First-principles data

[rev-vdW-DF2] GaZn3Sr4 (space group Pmm2, #25), neutral missing Sr atom (next to 2 Ga and 5 Zn), 32-atom cell, from the pure elements (remark: doubtful: it includes the strain energy of another functional's geometry): E_f = 1.79 eV
[PBEsol] MgPrNi4 (space group F-43m), neutral Mg vacancy, 24-atom cell, from the pure elements: E_f = 1.20 eV
[optB86b-vdW] SnAlS2 (space group R-3m, #166), neutral C interstitial, 28-atom cell, from the pure elements (remark: doubtful: it includes the strain energy of another functional's geometry): E_f = 2.70 eV
[r²SCAN] Ag3Au13 (space group Amm2, #38), neutral missing Ag atom (next to 2 Ag and 10 Au), 32-atom cell, Au-rich: E_f = 0.46 eV